First-principles data

Calculations on the reaction Ta(NMe2)5 → C10H29N5Ta* + H* (by C-H scission; Ta(NMe2)5 = pentakis(dimethylamido)tantalum) at a full inhibitor layer of aniline (bound by aniline → C6H6N* + ½ H2; 5.4 per nm²), less one molecule per cell, on pristine Cu(111) (A = 1.48 nm² per cell) with rev-vdW-DF2//r2SCAN+rVV10 (remark: not checked against measurements; from a constrained structure, not a true saddle) yield a transition-state energy relative to the separated reactants of 3.24 eV, an energy barrier with respect to the adsorbed state of 3.82 eV and a ΔE‡ shift of the TS level by the inhibitor (inhibited − uninhibited, best site on each) of 3.58 eV.
Calculations on the reaction O-H* + Ru(EtCp)2 → O-Ru(EtCp)* + EtCpH (Ru(EtCp)2 = bis(ethylcyclopentadienyl)ruthenium) at a full inhibitor layer of benzoic acid (bound by PhCOOH + OH* → C7H5O2* + H2O; 3.4 per nm²) on amorphous SiO₂ surface with an OH density of 4.1 nm⁻² (A = 1.45 nm² per cell) with rev-vdW-DF2//r2SCAN+rVV10 (remark: not checked against measurements; from a constrained structure, not a true saddle; one patch of a glass that a learned potential made; the slab has a lower form) yield a transition-state energy relative to the separated reactants of 6.29 eV and an energy barrier with respect to the adsorbed state of 6.98 eV.